Simulation summary

Compound & System & Functional & Remark & Result \\
\hline
hydrogen interstitial (H_i) in amorphous Ga$_2$O$_3$ & 180-atom sample no. 6, Fermi level at the conduction band minimum, against ½H2 & HISS & a learned potential made the glass; the activation energy is too high, to judge by measurements; the highest saddle's energy is only estimated & sum of the lowest formation energy and the long-range migration barrier, charge +1 1.49 eV \\
O vacancy in low-density a-InGaZnO$_4$ (density 4.75 g/cm³) & 168-atom sample no. 1, Fermi level at the conduction band minimum, against ½O2 & HISS & a learned potential made the glass; not checked against measurements & sum of the lowest formation energy and the long-range migration barrier, charge +2 5.53 eV \\
interstitial H in amorphous In-Ga-Zn oxide (In:Ga:Zn = 1:3:6) & 154-atom sample no. 3, Fermi level at the conduction band minimum, against ½H2 & HISS & a learned potential made the glass; the activation energy is too high, to judge by measurements & sum of the lowest formation energy and the long-range migration barrier, charge +1 0.96 eV \\
H interstitial in amorphous In-Ga-Zn-O (In:Ga:Zn = 2:1:3) & 162-atom sample no. 2, Fermi level at the conduction band minimum, against ½H2 & HSE06 hybrid DFT & a learned potential made the glass; the activation energy is too high, to judge by measurements & sum of the lowest formation energy and the long-range migration barrier, charge +1 -0.06 eV \\